{"formula": "amorphous HfO2 with 6.7 OH per nm²", "case": "surface Hf atom (bonded to 6 O, and to N of the adsorbate; 3.2 Å below the adsorbate-free surface's top heavy atom) beside intact adsorbed imidazole, coverage 0.84 per nm²", "xc": "r2SCAN ΔSCF on r2SCAN+rVV10 geometries", "remark": "its lab check passed, but had no case like this; one small patch, and a learned potential made the glass; its calibration, in a metal, may not carry over; less sure for a transition metal in a compound", "Hf 4f7/2 XPS binding energy referred to the vacuum level of the surface before adsorption and calibrated to a single measured peak [eV]": 20.78}